LiHf₂Ta₃P₆ [No. 193]
functional: DFT (r2SCAN)
incompressibility: 143 GPa

W₂MoB₃ [No. 63]
functional: r2SCAN+D4
incompressibility: 355 GPa

CoNi₃P₈ [No. 148]
functional: DFT (r2SCAN)
incompressibility: 158 GPa

Bi₆CdTe₄ [No. 156]
functional: r2SCAN+rVV10
incompressibility: 34 GPa

Mg₂Zr₃N₅ [No. 139]
functional: r2SCAN+rVV10
incompressibility: 228 GPa

Mg4CdS5 [Cmc21]
functional: DFT (r2SCAN)
incompressibility: 60 GPa

PrAu3In2 [P-3m1]
functional: DFT (PBEsol)
incompressibility: 92 GPa

CuGaSb₂ [No. 29]
functional: r2SCAN+rVV10
incompressibility: 61 GPa

PaNb₃O₆ [No. 148]
functional: DFT (r2SCAN)
incompressibility: 125 GPa

NbAsO₄ [No. 33]
functional: DFT (r2SCAN)
incompressibility: 66 GPa

MgMnS₂ [No. 31]
functional: r2SCAN+rVV10
incompressibility: 39 GPa

LiAlSn₃ [No. 115]
functional: r2SCAN+rVV10
incompressibility: 46 GPa